DFT results

a free-standing (011) film of 8 cation layers cut from polar orthorhombic (Pca21) ZrO2 (polar axis c, with 5 H2O taken up on each face per 38 Å² cell) was studied in one-shot HSE06 on r2SCAN+rVV10 orbitals and geometries (remark: not checked against measurements; includes the effect of the field from its faces' net charge), where its surface excess energy per unit area relative to the parent crystal and gaseous H₂O at 0 K, averaged over both sides equals -0.435 J m-2 and its formation energy relative to monoclinic P21/c bulk and gas-phase H₂O at 0 K equals -66.2 meV per cation.
a free-standing Hf₀.₅Zr₀.₅O₂ slab (parent phase: polar orthorhombic Pca21, orientation: (011), cation layers: 8) (polar axis c, Hf and Zr in alternate planes, at +3% biaxial strain, bare, faces named by its polarization as cut) was studied in r2SCAN on r2SCAN+rVV10 geometries (remark: not checked against measurements; the film left that phase as it relaxed, and what it became depends on the search), where its slab excess energy over the equally strained bulk, divided by the combined area of both faces equals 1.410 J m-2, its total energy referenced to the zero-strain bulk monoclinic phase (space group P21/c) equals 544.3 meV per cation and its vacuum level on the side the polarization points toward minus that on the opposite side equals -0.01 eV.
Within r2SCAN+rVV10, a free-standing HfO₂ slab (parent phase: polar orthorhombic Pca21, orientation: (101), cation layers: 8) (polar c axis, 1×2 supercell, 3 F⁻ adsorbed on the positive surface and as many O replaced by F on the negative surface per 73 Å² cell) (remark: not checked against measurements; includes the effect of the field from its faces' net charge) is found to have an area-normalized excess energy ΔE/2A (average of both faces, relative to the crystal and free HF and H₂O at 0 K) of 1.142 J m-2, a relative energy ΔE with the bulk m-phase (P21/c) and isolated HF and H₂O at 0 K as reference states of 369.1 meV per cation and a reaction energy per pair of surface charges added to the bare film, consuming HF and releasing H₂O (negative = favorable) of -3.718 eV.